Computed values

rhombohedral Ga$_2$O$_3$(01$\bar{1}$2) with a MgTiO$_3$(01$\bar{1}$2) overlayer, fit 2 by r²SCAN+rVV10 => ideal work of separation (W$_{sep}$) 3.20 J/m², shortest nearest-neighbor distance across the interface 1.89 Å, interface dipole Δ -0.774 eV